First-principles data

Formula & Space group & Method & Remark & Energy of mixing ΔE_mix (reference states: LaCl3 and YCl3, both in space group P63/m) [meV atom⁻¹] \\
\hline
LaYCl6 & P-6 & WC & doubtful: it includes the strain energy of another functional's geometry & -7.964 \\